Mn substituting for Ni at the (110) twin boundary in MnP-type NiSi, substituting on the most open Ni site, one solute atom per 0.68 nm² by r2SCAN (remark: not checked against measurements) => E_seg relative to a substitutional site in bulk NiSi (negative if bound) -0.04 eV